Compound  Case  Theory  Remark  Result
one H₂ molecule on free-standing 1L 1H-MoTe₂ with a monovacancy of Te in the top Te sublayer  in its physisorption well on the upper side  HSE06-D3(BJ) on r2SCAN+rVV10 geometries  the molecule can also react with the sheet  calculated gap between the highest occupied and lowest unoccupied states at Γ for a sheet supercell of 62 atoms 1.37 eV
unsupported defect-free hexagonal BL SiO₂ carrying a single fluorine atom  where it lands  HSE06-D3(BJ) on r2SCAN+rVV10 geometries  bonds of the sheet break open  calculated gap between the highest occupied and lowest unoccupied states at Γ for a sheet supercell of 84 atoms 3.23 eV